Simulation summary

crystal  symmetry  case  theory  remark  result
polar orthorhombic (Pca21) HfO2 with C on 1.56% of the anion sites and compensating vacancies on 1.56% of the O sites  -  stress-free, Hf32CO62 cell, uniform polarization reversal with oxygen crossing the cation planes, through Pbcm  GGA-PBEsol  the same calculation in r2SCAN+rVV10 missed its lab check; real films switch at far lower fields  Ec,int from the path's maximum slope, forward direction 18.8 MV/cm; backward intrinsic coercive field (maximum-slope estimate from the switching path) 18.8 MV/cm
substitutional Pd at a site 3.7 Å below the Rh(100) surface  -  -  rev-vdW-DF2  -  h_Pd above the clean-surface top atomic plane -3.73 Å; off-center displacement of Pd 0.00 Å; shortest Pd–Rh distance 2.71 Å; Bader effective charge of Pd -0.10 e; maximum displacement of the host atoms 0.02 Å
AbC CaB-stacked HfSSe on ZrS₂, with HfSSe ordered Se-Hf-S from the bottom  -  stacking written from the bottom layer up, anion sites capitalized, lattice mismatch fully accommodated by strain  HSE06-D3(BJ) on r²SCAN+rVV10 geometries  not checked against measurements; sensitive to the layer spacing, which this method didn't relax  relative energy with respect to AbC AbC stacking 123.91 meV per unit cell
Mo  Im-3m  adsorbed atomic Si on the (110) surface, unreconstructed, with the step along [1-11], on the vicinal (5 4 -1) surface with terraces 11.5 Å wide, one Si per 8.1 Å of step  GGA-PBEsol  the same calculation in r2SCAN+rVV10 missed its lab check  energetic preference for the best step site over the best terrace site (positive for accumulation at steps) 0.81 eV; change in step energy per unit length on moving Si from the terrace to the step -99 meV/Å; log₁₀ of the step/terrace Boltzmann population ratio per site at 25 °C (lowest-energy site of each, dilute limit) 13.7; log₁₀ of the step/terrace Boltzmann population ratio per site at 200 °C (lowest-energy site of each, dilute limit) 8.6; log₁₀ of the step/terrace Boltzmann population ratio per site at 400 °C (lowest-energy site of each, dilute limit) 6.1
SnO2 (P42/mnm) with Br on 1.04% of the O sites (5.7×10²⁰ cm⁻³)  -  periodic array of neutral dopants, at the undoped r2SCAN lattice, site symmetry mm2, no spin-orbit coupling  TASK on r²SCAN geometries  not checked against measurements; another form is close in energy, and other methods may prefer it  carrier group velocity at the Fermi surface divided by that of the pristine host band, corrected for the array's zone folding 0.99; unfolded spectral weight at the Fermi level 96 %; bromine admixture in the band at the Fermi energy 0.8 %; pre-doping band weight on the replaced atom at EF 0.5 %
Ir(111) (clean surface)  -  C atom (in C2H5Ga; bonded to 3 H and C) of reacted GaEt3 (split into C2H5Ga (on Ir) and 2 × C2H5 (on Ir)), θ = 0.98 nm⁻²  r²SCAN ΔSCF on r²SCAN+rVV10 geometries  its lab check passed, but had no case like this; other products may be lower; a charge-transfer final state, so the main line may lie higher  C 1s BE (vs. EF, one-point calibration to experiment) 284.46 eV
zinc-blende InP  F-43m  Cd on In's site next to O on P's site, in its lowest form at each charge  HSE  -  defect relaxation volume for q = 0 -13.9 Å^3; dE_f/dε for biaxial strain in the (001) plane, tension positive, q = 0 56 meV/%; strain derivative of the defect formation energy for uniaxial stress along [110] (tensile strain positive), charge state 0, minimum over defect orientations 8 meV/%; strain derivative of the defect formation energy for uniaxial stress along [110] (tensile strain positive), charge state 0, maximum over defect orientations 47 meV/%
hydroxylated monoclinic HfO2(-111), with 2.3 terminal OH and 2.3 bridging OH per nm², then modified (OH replaced by F: 4.6 per nm²)  -  recoil ejection of HfF from the surface, kick along the outward normal to the group HfF as a whole with ligands that it shared with its neighbours, which has 5 Hf-O, 1 Hf-F and 1 F-Hf bonds to the surface and whose Hf lies 1.19 Å below the highest atom, 1.31 nm² cell at 0 K  r²SCAN+rVV10 on r²SCAN geometries  not checked against measurements  neutral HfF removal energy at frozen geometry 22.61 eV
reaction CoCp(CO)2(g) + 6 O2(g) → Co(s) + 7 CO2(g) + 5/2 H2(g)  -  -  RPBE//rev-vdW-DF2  this method missed its lab check, putting depositions too far uphill  ΔE_elec of reaction -24.65 eV; reaction Gibbs energy at 200 °C with all gaseous species at partial pressures of 1 bar -26.00 eV; reaction Gibbs energy at 300 °C with all gaseous species at partial pressures of 1 bar -26.24 eV; reaction Gibbs energy at 400 °C with all gaseous species at partial pressures of 1 bar -26.48 eV
niobium disilicide (NbSi₂)  P6₂22, No. 180  one P atom captured by the Si monovacancy, P coordinated by 5 Nb and 7 Si  r²SCAN  -  P vibrational energy ħω (lowest of three modes, frozen host lattice) 31 meV; second-lowest of the three local vibrational mode energies of P (host atoms fixed) 32 meV; highest of the three localised-mode energies of phosphorus (frozen host) 41 meV
amorphous In-Ga-Zn-O (In:Ga:Zn = 4:1:1)  -  O atom (of a hydroxyl; neighbours Zn at 2.06 Å (which has 4 O), Zn at 2.15 Å (4 O), In at 2.25 Å (6 O); H at 0.973 Å; 0.97 Å from the defect) at interstitial H (charge +1; as a hydroxyl; nearest metals Zn at 2.4 Å, Zn at 2.5 Å, In at 2.6 Å, Ga at 2.6 Å and Ga at 2.8 Å)  r²SCAN ΔSCF  a learned potential made the glass; without the cell's charged background, about 0.2 eV higher per unit of positive charge  ΔEB(O 1s) with respect to the pristine-film O average 1.98 eV
clean surface of Al₂O₃ in the amorphous phase  -  C atom (in C2H6In; bonded to 3 H and In; one of 2 alike) of reacted InMe3 (split into C2H6In (on O) and CH3 (on Al)), θ = 0.90 nm⁻²  r²SCAN on r²SCAN+rVV10 geometries  one small patch, and a learned potential made the glass; other products may be lower  Bader effective charge of carbon in the ground state -0.36 e; Bader charge on C in the core-hole state, including the charge of the hole -1.20 e; increase in the adsorbate's Bader electron population with the core hole (an overestimate of the charge transfer) 0.12
β-Si3N4(0001) with 6.0 NH2 and 6.0 NH per nm²  -  band of the antisymmetric N-H stretch of weakly hydrogen-bonded NH2 bonded to Si (one mode per cell) at the reacting site after the step N-HfCl3* + N2H4 → N-HfCl2(NHNH2)* + HCl (earlier: HfCl4 binds at N-H and loses Cl as HCl), 1.5 nm² cell  rev-vdW-DF2  such values missed their lab check in r2SCAN+rVV10; the product may have lower forms  harmonic vibrational frequency 3489 1/cm
aqueous [Y(H3SiO4)2(H2O)6]⁺  -  dodecahedral, singlet, ligand bound by 2 O, protonated at O ×6; ligand, in any protonation state: silicate  B3LYP-D4/C-PCM with no outer waters  -  O–H bond length of the H with the most positive partial charge 0.970 Å; ZPE 634.0 kJ/mol; Y coordination number 8
SiO₂(101) (α-cristobalite, 4.9 single silanols/nm²)  -  band of the symmetric C-H stretch of CH3 bonded to Si (3 modes per cell) at the reacting site before the step O-SiMe3* + InMe3 → O-InMe2* + SiMe4 (earlier: SiMe3(NMe2) binds at O-H and loses NMe2 as HNMe2), slab model with a cell area of 1.6 nm²  GGA-PBEsol  not checked against measurements; rough, from few k-points  sum of the two in-plane components of the infrared intensity per cell 6.9 km/mol
cubic Y2O3  Ia-3  Ca on Y's site next to N on O's site, charge +1, spin 1/2, on the Y site with 6 O at a mean 2.28 Å, about C1 symmetry, nucleus: O with 4 Y at 2.22 to 2.35 Å, 3.01 Å from the atom with the most spin  DD-PBE0 on HSE06 geometries  -  isotropic ¹⁷O hyperfine constant A_iso -1.88 MHz; uniaxial hyperfine constant b of the oxygen-17 nucleus (A∥ = a + 2b) -1.34 MHz; site spin magnetisation (Voronoi-cell integration) 0.007 electrons
scission of surface-bound Al(CH₃)₂Cl₂ into surface-bound Al(CH₃)Cl₂ and CH₃ on the Al/Ru termination of RuAl(110)  -  -  harmonic transition-state theory on RPBE//rev-vdW-DF2  further bonds break past the saddle  log₁₀(k_−1/s⁻¹), reverse step, per site with θ = 1 for each reacting adsorbate, T = 300 °C 7.0
reaction TiCpCl3* → TiCpCl2* + Cl* on Si/Ti-terminated C54-TiSi2(131) (axes a < b < c)  -  -  RPBE//rev-vdW-DF2  the barrier may be too low, as DFT didn't follow the whole path; it probably has a faster way to split  transition-state energy relative to the adsorbed reactant 0.01 eV; ETS relative to the gas-phase reactant -0.92 eV
one Nb atom on free-standing monolayer 1H-MoTe2 with two Te vacancies, one in each face and as close as they can be  -  -  HSE06+rVV10 on r²SCAN+rVV10 geometries  the same calculation in r2SCAN+rVV10 missed its lab check  −ΔE_ads at the most stable site, relative to the free atom 6.22 eV; transition-state energy for penetration relative to the free atom -5.28 eV; energy of the most strongly bound site measured from the adatom state on the pristine sheet -3.91 eV; transition-state energy for passing through the sheet, relative to an adatom on the pristine sheet -2.97 eV
gas-phase ligand exchange SiH2I2 + SiH2I2 → SiHI3 + SiH3I  -  -  r²SCAN-D4//ωB97X-D3(BJ)  not checked against measurements  activation enthalpy ΔH‡ at 298 K for the singlet pathway from isolated reactants 154.9 kJ/mol
hydroxylated wurtzite ZnO(101̄0) with 3.0 terminal OH, 3.0 bridging OH and 3.0 H₂O per nm²  -  reaction O-H* + SiCl4 → O-SiCl3* + HCl (first ligand exchange), 1.34 nm² simulation cell  r²SCAN+rVV10  not checked against measurements  precursor-state adsorption energy before reaction (negative = bound) -0.76 eV; reaction energy ΔE, separated reactants → separated products, at the most favorable site found -0.78 eV; reaction energy to the adsorbed product state, referenced to the separated reactants, before desorption -0.19 eV
Si(100)(2×1)-H, one H atop each dimer atom  -  etch step (*Si)2SiI2 + I(g) → (*Si)SiI3 + *Si• (I• breaking the Si-Si back bond; once the site has reacted with 1 HI), in-plane supercell area: 1.18 nm2  r²SCAN+rVV10  this method missed its lab check on barriers; a barrierless path may exist; a structure isn't fully relaxed; its electronic state is in doubt; semilocal DFT tends to lower or remove radicals' barriers  energy barrier from the adsorbed state 0.22 eV; reverse barrier 0.43 eV
amorphous In-Ga-Zn oxide (In:Ga:Zn = 3:1:1)  -  Ga atom (bonded to 4 O at 1.82 to 1.86 Å), defect-free, quenched sample 8  r²SCAN  such values missed their lab check; a learned potential made the glass  quadrupole interaction constant C_Q of the ⁷¹Ga nucleus 14.8 MHz; quadrupole asymmetry parameter η 0.74
aqueous Al-N scission with OH⁻ as the etching species (Al(OH)F(H₂O)-NHAl(OH)₂(H₂O) cluster for AlN)  -  1 M etchant, +3 explicit H2O, hydrolytic cleavage  ωB97M-V/SMD//B3LYP-D4  this method missed its lab check; includes the metal's uptake of water; the metal may hold too few waters; forms with a further bridge, which can be much lower, were left out  reactant complex (RC) electronic energy relative to infinitely separated reactants -148.1 kJ/mol; Eel(TS) − ΣE_el(isolated reactants) for Al–N cleavage -94.8 kJ/mol; electronic energy ΔE of the product complex referenced to the free reactants -191.0 kJ/mol
the 180° domain wall on (110) in polar orthorhombic (Pca21) Zr0.75Hf0.25O2  -  with the tetragonal pattern kept and the polar layers shifted by half a cell, cations ordered with one Hf in each 12-atom cell  r²SCAN+rVV10  not checked against measurements; the cell's two walls differ  domain-wall energy 366.7 mJ/m²; Eb for whole-wall migration by one step, oxygen staying within its cation tetrahedron 22.2 mJ/m²; field that eliminates the Peierls barrier for rigid wall motion at 0 K, with oxygen retained in its cation tetrahedron 1.4 MV/cm
SnO₂ in the amorphous state  -  one H2 molecule, min.-energy site, 1 cell, d(center–nearest atom) = 2.32 Å in pristine glass, min. contact d(H···O) = 2.01 Å  r²SCAN+rVV10  not checked against measurements; a learned potential made the glass; for the intact gas, which may also react with the glass  energy of solution from the gas phase (negative if energetically favourable) 0.24 eV; ZPE correction to the solution energy 0.17 eV
initially bare Si₀.₅Ge₀.₅(100)-p(2×2) with buckled dimers after adsorption of 3.3 H per nm²  -  removal of one surface atom as SiH(g), in-plane supercell area: 1.23 nm2  HSE06//r²SCAN+rVV10  not checked against measurements; an upper bound; one random arrangement of the alloy  removal energy of the most easily removed site found, with surface species providing any ligands 6.22 eV
4H-silicon carbide  P6₃mc, No. 186  F in an interstitial position adjacent to P on the Si site, 4H, defect at Si(k), charge state +1 with S = 1/2, symmetry close to C1  r²SCAN on HSE06 geometries  this charge is never the stable one  N↑ − N↓ summed over all C atoms 0.84 electrons; N↑ − N↓ summed over all F atoms 0.09 electrons; N↑ − N↓ summed over all P atoms 0.01 electrons; N↑ − N↓ summed over all Si atoms 0.06 electrons
pristine Al(111) after an uptake of 1.2 Br atoms nm⁻²  -  recoil ejection of Br from the surface, kick along the outward normal to the Br atom, which has 1 Br-Al bond to the surface and is outermost, 0.83 nm² cell at 0 K, one trajectory after a recoil of 3.66 eV, the departing fragment being the kicked atoms with any ligands that hung on them, less any that have broken away  r²SCAN molecular dynamics  -  greatest force pulling the departing fragment back 2.03 eV/Å; Δz at F_max for the departing fragment 2.09 Å
niobium carbide (NbC)  Fm3̄m, No. 225  vacancy-mediated migration of Be, substituting for C, as a complex with a vacant C site  optB86b-vdW on r²SCAN geometries  the same calculation in r2SCAN missed its lab check; sensitive to the numerical settings  activation energy of diffusion at a fixed vacancy concentration 2.47 eV
amorphous Ga-Zn-O with Ga:Zn = 1:5  -  Ga atom (bonded to 5 O at 1.89 to 2.11 Å), pristine, quenched model 6  r²SCAN  such values missed their lab check; a learned potential made the glass; the sign means little, as η is near 1  quadrupole interaction constant C_Q of the ⁷¹Ga nucleus -23.3 MHz; quadrupole asymmetry parameter η 0.90
gas-phase dissociative electron attachment e⁻ + TeCl(NEt2) → TeCl + NEt2⁻  -  -  ωB97M-V//ωB97X-D3(BJ)  not checked against measurements  thermodynamic threshold energy at 0 K 1.24 eV